Simulation summary

[r²SCAN+rVV10] Tl2SnSb2S6 (P-3): volume = 26.8 Å³/atom
[r²SCAN] beta-gallium selenide: electron-phonon coupling λ with 0.1 electrons per atom in r2SCAN = 1.47, logarithmic mean energy of the phonons that couple with 0.1 electrons per atom in r2SCAN = 7.7 meV, superconducting temperature by anisotropic theory with 0.1 electrons per atom in r2SCAN = 11.0 K, superconducting temperature with 0.1 electrons per atom in r2SCAN = 10.8 K
[r²SCAN] monoclinic scandium hafnium nitride (Sc₃Hf₂N₄) (C2/m, No. 12): bulk modulus = 190 GPa
[r²SCAN] Rb2KInF6 (Fm-3m): energy of formation = -2.98 eV/atom
[HSE] Hf3TiO8 (I-42m) (remark: with a line 88% as strong at 60 cm⁻¹): frequency of the strongest Raman line in HSE06 = 317 cm⁻¹
[GGA-PBEsol] Pd5InAl2 (I4/mmm): density = 9.81 g/cm³, energy above competing phases = 13 meV/atom, states at Fermi level = 0.37 per eV per atom
[r²SCAN] Ba3CoO5 (I4/mcm): net moment = 0.00 μB/atom
[GGA-PBEsol] orthorhombic Sc₁₂Co₅Al intermetallic (Immm, No. 71): bulk modulus = 85 GPa
[r²SCAN] orthorhombic Mn₃Zn₁₁ intermetallic (Cmmm, No. 65): volume = 13.9 Å³/atom
[r²SCAN with independent particles and r²SCAN's gap] rhombohedral manganese zirconium oxide (MnZrO₃) (R3c, No. 161), gap: own, wavelength: 370, thickness: 500: spread of the onset of absorption between polarisations = 0.00 eV, absorption coefficient at 370 nm = 10.73 per μm, limiting solar efficiency of a film 500 nm thick = 5.6 %, electronic permittivity by independent particles = 4.91, Abbe number = 9.9
[r²SCAN] monoclinic Zn₂Sn₂As₃N (C2, No. 5), (100) surface plane: surface energy = 0.69 J/m2
[HSE] monoclinic InAsS₄ (P2/m, No. 10): computed band gap = 0.11 eV